Calculated properties

Crystal, System, Theory, Remark, Result
amorphous InGaZnO4 (cooled at 3 K/ps), "O atom (bonded to 2 Ga and 1 Zn; to 2 Ga and 2 Zn without the defect; 2.65 Å from the defect) at an O vacancy with one H 2.1 Å away (charge -1; as H on metal; the missing O was bonded to 2 In, 1 Ga and 1 Zn; the metals nearest to the vacant site are In at 1.3 Å, In at 2.1 Å, Ga at 2.3 Å, Zn at 2.7 Å and Ga at 3.4 Å)", LAK on r2SCAN geometries, "such values missed their lab check; a learned potential made the glass; metals trap two of the electrons, and in HSE06 such forms are almost never as stable as charge +1", ¹⁷O C_Q 4.48 MHz
the aqueous cleavage of the Si-N bond of Si(NH2)2-NH in the ring Si(NH2)2NH(SiH2NH) (a cluster model of silicon nitride) by HF with H3O⁺, "3 further explicit waters, etchant at 1 mol/L, its parts already together, associative path", LC-ωPBE-D3(BJ)/SMD//B3LYP-D4, this method missed its lab check; ωB97M-V's Si-N barriers are far below those from measured etch rates, ΔG‡ at 25 °C (maximum rise in G from the reactants or any prior on- or off-path minimum) 18.1 kJ/mol; log10 of the pseudo-first-order Eyring rate constant per bond in s⁻¹ at 25 °C and 1 mol/L preassociated etchant 9.6
cubic SrTiO₃ (Pm-3m) with Ta at 3.7% of the Ti positions and a dopant density of 6.2 × 10²⁰ /cm³, "without spin-orbit coupling, periodic arrangement of neutral dopant atoms, undoped bulk r2SCAN cell dimensions", LAK on r2SCAN geometries, the same calculation in HSE06 missed its lab check; forms that distort the whole host were lower, computed doped-minus-undoped band gap difference using the host-like band edges 0.078 eV
fluorinated (-111) facet of m-HfO₂ (θ_F = 18.3 nm⁻²), "Cl atom (bonded to Al, and to Hf of the surface) of intact adsorbed AlCl3, coverage = 0.76/nm2", r2SCAN on r2SCAN+rVV10 geometries, "the surface is metastable, as it has a lower form; a bond of the surface opens", "ground-state partial charge on Cl from Bader analysis -0.70 e; Bader charge on core-ionised Cl, counting the hole's positive charge 0.03 e; adsorbate Bader electron gain in the core-hole state (overstates charge transfer) 0.18"